Simulation summary

CuInSSe (space group Cc), (010) surface, 8.1 Å film by PBE → surface energy 0.34 J/m²